DFT results

With DFT (r2SCAN), we obtain for triclinic PbAl2O4 (P1) a ρ of 5.13 g/cc, an energy above the convex hull of competing phases of 49 meV atom⁻¹ and a cohesive energy (E_coh) of 5.72 eV per atom. In experiments on PbAl2O4 (P21), the density is 5640 kg/m³.

Calculations on hexagonal PdAuRe2N4 (P-6m2) with DFT (r2SCAN) yield a shear modulus of 127 GPa and a Young's modulus of elasticity of 332 GPa.

Calculations on monoclinic KNa11BiNb3O16 (Cm) with DFT (r2SCAN) yield a volume of 13 A^3/atom.

Calculations on triclinic CaMg15Ge16AsN31 (P1) with DFT (r2SCAN) yield a ρ of 4.43 g/cc, an energy above the convex hull of competing phases of 57 meV atom⁻¹ and a cohesive energy (E_coh) of 4.45 eV per atom.